Simulation summary

Within r2SCAN+U, CaCoV2O5 [C2221] is found to have a total magnetic moment per atom of 0.00 μB/atom.